r²SCAN gives Cd4TeS3 (Pm-3m, no. 221) a density of 6.224 g/cm³, a mean distance to the nearest neighbour of 2.821 Å, a lattice constant a of 5.643 Å, a mean distance from Te to its 6 nearest neighbours of 2.821 Å and a mean distance from S to its 6 nearest neighbours of 2.821 Å.

GGA-PBE predicts that HfSi2GeO8 (P-1, no. 2) has a density of 6.250 g/cm³, a mean distance to the nearest neighbour of 1.832 Å, a lattice constant a of 4.482 Å, a lattice constant b of 5.283 Å, a lattice constant c of 5.287 Å and a mean distance from Hf to its 6 nearest neighbours of 2.066 Å.

GGA-PBE predicts that RuIr2NiSi8 (P2/m) has a density of 7.106 g/cm³, a mean distance to the nearest neighbour of 2.399 Å, a lattice constant a of 6.900 Å, a lattice constant b of 3.974 Å, a lattice constant c of 6.949 Å and a β of the conventional cell of 109.4 °.

GGA-PBE gives Sc4AlInN6 (scandium aluminum indium nitride) (Cmmm, no. 65) a density of 4.952 g/cm³, a mean distance to the nearest neighbour of 2.177 Å, a lattice constant a of 4.499 Å, a lattice constant b of 13.46 Å, a lattice constant c of 4.492 Å and a mean distance from In to its 6 nearest neighbours of 2.275 Å.